Within r²SCAN+D3(BJ), W3ZrS8 [P-6m2] is found to have a volume per atom of 18.9 Å^3/atom.
Within GGA-PBEsol, VBiO3 [Pm-3m] (remark: not the ground state) is found to have a volume per atom of 11.5 Å^3/atom.